1. Cu3MgFe4O12 in Im-3: r²SCAN+U site moments (Cu) 0.09 μB
2. Tl5V3Cl12 in P-62m, hexagonal: r²SCAN+U+rVV10 site moments (V) 2.28 μB